DFT results

formula  symmetry  functional  remark  result
Sr2FeHfO6  C2/m  r2SCAN+rVV10  -  largest local moment 3.19 μB; magnetisation μ_0M 0.00 T; ferromagnetic stabilization energy relative to the lowest competing magnetic order -18 meV per magnetic atom
CsBa2LaGe4  Pmmn  r2SCAN  the magnetic order is undecided  largest local moment 0.14 μB; magnetisation μ_0M 0.04 T; absolute value of the spin polarization at E_F 22 %
Sr7ZnIr16O48  P31m  r2SCAN  the magnetic order is undecided  largest local moment 0.73 μB; magnetisation μ_0M 0.02 T
Mn2Ti2F15  P21  r2SCAN+U+rVV10  the magnetic order is undecided  largest local moment 3.26 μB; magnetisation μ_0M 0.32 T; ferromagnetic stabilization energy relative to the lowest competing magnetic order 0.0 meV per magnetic atom